clean (0001) facet of Ru, (cyclopentadienyl)tris(dimethylamido)hafnium adsorbed on a full inhibitor layer of butanoic acid (bound by nPrCOOH → C4H7O2* + ½ H2; 6.3 per nm²), less one molecule per cell,, surface cell area 1.57 nm² / transition-state theory on r2SCAN+rVV10 (remark: not checked against measurements; with estimated vibrations) / log10 of the rate coefficient for molecular desorption in s⁻¹ at 150 °C 12.5
clean (110) facet of W, HfCl4 adsorbed on a full inhibitor layer of trimethylamine (bound by NMe3 → C3H8N* + ½ H2; 3.4 per nm²), surface cell area 1.48 nm² / transition-state theory on rev-vdW-DF2//r2SCAN+rVV10 (remark: not checked against measurements; it binds more strongly between the inhibitors; rates may be too high at low temperature; with estimated vibrations) / log10 of the rate coefficient for molecular desorption in s⁻¹ at 150 °C 12.9
Si(100)-2×1:H, with a single H on every dimer atom, Si2Cl6 adsorbed, surface cell area 1.18 nm² / transition-state theory on optB88-vdW//r2SCAN+rVV10 (remark: not checked against measurements) / log10 of the rate coefficient for molecular desorption in s⁻¹ at 150 °C 10.7 / log10 of the rate coefficient for molecular desorption in s⁻¹ at 250 °C 12.0 / log10 of the rate coefficient for molecular desorption in s⁻¹ at 350 °C 12.8
bare Cu(111), (cyclopentadienyl)tris(dimethylamido)hafnium adsorbed on a full inhibitor layer of benzenethiol (bound by PhSH → C6H5S* + ½ H2; 5.4 per nm²), less one molecule per cell,, 1.48 nm² cell / transition-state theory on optB88-vdW//r2SCAN+rVV10 (remark: not checked against measurements; with estimated vibrations) / log10 of the rate coefficient for molecular desorption in s⁻¹ at 150 °C 10.1 / log10 of the rate coefficient for molecular desorption in s⁻¹ at 250 °C 11.8 / log10 of the rate coefficient for molecular desorption in s⁻¹ at 350 °C 13.0
disordered RuO2 layer on Ru(0001), with 3.8 OH per nm² (a model of ruthenium's native oxide), tricarbonyl(trimethylenemethane)ruthenium adsorbed on a full inhibitor layer of butanethiol (bound by BuSH + OH* → C4H9S* + H2O; 3.8 per nm²), 1.57 nm² cell / transition-state theory on rev-vdW-DF2//r2SCAN+rVV10 (remark: not checked against measurements; its electronic state is in doubt; one patch of a glass that a learned potential made; with estimated vibrations) / log10 of the rate coefficient for molecular desorption in s⁻¹ at 150 °C 12.5
non-crystalline TiO$_{2}$ with 4.1 surface OH groups per square nanometer, tricarbonyl(trimethylenemethane)ruthenium adsorbed on a full inhibitor layer of ethanol (bound by EtOH + OH* → C2H5O* + H2O; 4.1 per nm²), less one molecule per cell,, surface cell area 1.46 nm² / transition-state theory on rev-vdW-DF2//r2SCAN+rVV10 (remark: not checked against measurements; one patch of a glass that a learned potential made; with estimated vibrations) / log10 of the rate coefficient for molecular desorption in s⁻¹ at 150 °C 12.7
wurtzite CoO(0001) with 5.7 bridging OH per nm² (a model of cobalt's native oxide), tetrakis(dimethylamido)hafnium adsorbed on a full inhibitor layer of acetic acid (bound by AcOH + OH* → C2H3O2* + H2O; 5.7 per nm²), less one molecule per cell,, 1.40 nm² cell / transition-state theory on rev-vdW-DF2//r2SCAN+rVV10 (remark: not checked against measurements; this method nearly closes the oxide's gap; with estimated vibrations) / log10 of the rate coefficient for molecular desorption in s⁻¹ at 150 °C 12.1
amorphous Si$_{2}$N$_{2}$O surface terminated with 1.7 NH$_{2}$, 3.4 OH and 3.4 NH groups per nm², SiH3Cl adsorbed, surface cell area 1.18 nm² / transition-state theory on rev-vdW-DF2//r2SCAN+rVV10 (remark: not checked against measurements; one patch of a glass that a learned potential made; the slab has a lower form) / log10 of the rate coefficient for molecular desorption in s⁻¹ at 150 °C 12.5
non-crystalline HfO$_{2}$ with 6.7 surface OH groups per square nanometer, tricarbonyl(trimethylenemethane)ruthenium adsorbed on a full inhibitor layer of aniline (bound by aniline + OH* → C6H6N* + H2O; 4.2 per nm²), less one molecule per cell,, surface cell area 1.19 nm² / transition-state theory on optB88-vdW//r2SCAN+rVV10 (remark: not checked against measurements; one patch of a glass that a learned potential made; with estimated vibrations) / log10 of the rate coefficient for molecular desorption in s⁻¹ at 150 °C 10.5 / log10 of the rate coefficient for molecular desorption in s⁻¹ at 250 °C 11.9 / log10 of the rate coefficient for molecular desorption in s⁻¹ at 350 °C 12.8
chlorine-passivated Si$_{0.5}$Ge$_{0.5}$(100)-(2×1) surface with a single Cl on every dimer atom, Ge2H6 adsorbed, surface cell area 1.22 nm² / transition-state theory on optB88-vdW//r2SCAN+rVV10 (remark: not checked against measurements; a lower, reacted state exists; one random arrangement of the alloy) / log10 of the rate coefficient for molecular desorption in s⁻¹ at 150 °C 12.6
CH3-terminated a-SiO$_{2}$ (a proxy for SiOCH, with Si-CH$_{3}$ and OH coverages of 2.8 and 1.4 nm⁻², respectively) holding the species formed in O-H* + MoOCl$_{4}$ → O-MoOCl$_{3}$* + HCl, H2 adsorbed, surface cell area 1.45 nm² / transition-state theory on ωB97M-V//r2SCAN+rVV10 (remark: not checked against measurements; one patch of a glass that a learned potential made; the reference surface relaxed to a lower form; the slab may have a lower form) / log10 of the rate coefficient for molecular desorption in s⁻¹ at 150 °C 12.4 / log10 of the rate coefficient for molecular desorption in s⁻¹ at 250 °C 12.4 / log10 of the rate coefficient for molecular desorption in s⁻¹ at 350 °C 12.4 / log10 of the rate coefficient for molecular desorption in s⁻¹ at 450 °C 12.4
amorphous Si3N4 with 4.3 NH2 and 4.3 NH per nm², carrying the product of Mo(PhEt)2 → Mo(PhEt)* + PhEt, H2 adsorbed, surface cell area 1.16 nm² / transition-state theory on rev-vdW-DF2//r2SCAN+rVV10 (remark: not checked against measurements; one patch of a glass that a learned potential made; the precursor's own reaction is doubtful; the slab has a lower form) / log10 of the rate coefficient for molecular desorption in s⁻¹ at 150 °C 12.9 / log10 of the rate coefficient for molecular desorption in s⁻¹ at 250 °C 13.0 / log10 of the rate coefficient for molecular desorption in s⁻¹ at 350 °C 13.0 / log10 of the rate coefficient for molecular desorption in s⁻¹ at 450 °C 13.0